Task: estimate the a thermal average over PBEsol's bands (fitted to HSE06's, with spin-orbit coupling) result for ordered W$_{0.5}$Mo$_{0.5}$Se$_{2}$ (Pm) (carriers: electrons).
Answer: electron conductivity effective mass (HSE06) 0.464 m0